First-principles data

Formula & Theory & Remark & EGB [J/m^2] \\
\hline
the Σ35 (513)[11-2] symmetric tilt grain boundary in fcc Cu & RPBE & the same calculation in r2SCAN missed its lab check & 0.644 \\
the Σ25 (710)[001] symmetric tilt grain boundary in bcc W & DFT-PBEsol & the same calculation in r2SCAN missed its lab check & 2.144 \\